Crystal  Space group  Case  Functional  Remark  Formation energy per atom [eV per atom]
Au1 Mn1 Rh1  P4/nmm  -  MACE-MPA-0 (machine-learned potential)  -  -0.07
Ge1 O1 Ti3  Cmcm  -  SevenNet-l3i5 (machine-learned potential)  -  -1.44
Ni5Cu2Al7  Cmmm  -  OFR2  doubtful: it includes the strain energy of another functional's geometry  -0.55
Ba4Au2O  P21/m  -  PBEsol  -  -1.13
Al1 Pd3  P6$_3$/mmc  -  PBEsol  -  -0.63
Bi1 Nb2 Sb1 Ti2  I4mm  -  PBEsol  -  -0.13
LaNiAl  P-62m  -  PBEsol  -  -0.51
Ga1 Se2 Ta2  R$\bar{3}$m  -  r2SCAN-L  doubtful: it includes the strain energy of another functional's geometry  -0.42
Cu1 Ga5 Ru4  P4/mmm  -  SG4  -  -0.30
C$_{18}$H$_8$N$_4$O$_2$  C2/m  -  r2SCAN+D3(BJ)-ATM  -  -0.07
ordered Hf$_{0.25}$Zr$_{0.5}$Ti$_{0.25}$S$_2$  C222  -  LDA  doubtful: it includes the strain energy of another functional's geometry  -1.51
Fr4 P2 Zn1  R$\bar{3}$m  -  HSE06  -  -0.34
Ir1 Ru7  Fm$\bar{3}$m  -  WC  doubtful: it includes the strain energy of another functional's geometry  0.07
La2 Ni1 O12 Sr2 W2  R$\bar{3}$m  -  PBEsol  -  -2.71
HfTiCu  P4/nmm  -  PBEsol  -  -0.13
Fe3 Rh1 Ta4  P4/mmm  -  PBEsol  -  -0.19
Hg2 S4 Si1  I$\bar{4}$2m  -  HSE06  -  -0.45
Ag1 In1 Sn2 Te4  Imma  ordered, space group Imma, 62% unlike pairs  PBEsol  -  -0.20
Al2 Bi2 Se5  P$\bar{3}$m1  -  LDA  doubtful: it includes the strain energy of another functional's geometry  -0.45
As3 Ga7 P4  R3m  -  MACE-MPA-0 (machine-learned potential)  -  -0.39
Cu1 In2 Ni2 Sn1  P3m1  -  PBEsol  -  0.04
C1 Hf2 Rh6  Fm$\bar{3}$m  -  HSE06  doubtful: it includes the strain energy of another functional's geometry  -0.94
Co4 Ge2 Nb3 Si2  Immm  -  HSE06  -  -0.38
Au1 Ni3 O1  Pm$\bar{3}$m  -  r2SCAN  -  -0.26
Ga3 Nb1 Ti4  I4/mmm  -  PBEsol  -  -0.45
CH$_4$  I$\bar{4}$3m  -  LDA  -  -0.30
CaLaAlSn  Amm2  -  SG4  -  -0.57
CdAl2SnO6  P-3m1  -  PBEsol+D3  doubtful: it includes the strain energy of another functional's geometry  -2.08
As1 O4 Ta1  Cmc2$_1$  -  r2SCAN+rVV10  doubtful: it includes the strain energy of another functional's geometry  -2.30
Ba1 O6 Ti2 Tl1  Cm  -  PBEsol  -  -2.53
Co1 Fe1  Pnma  -  r2SCAN+rVV10  -  0.01
Al1 Nb4 Ta2  C2/m  -  PET-OMat-S (machine-learned potential)  -  -0.05